DFT results

Within HSE06+D3, LaB2N3 in P6/mmm is found to have a magnetization M of 0.00 μ_B/atom.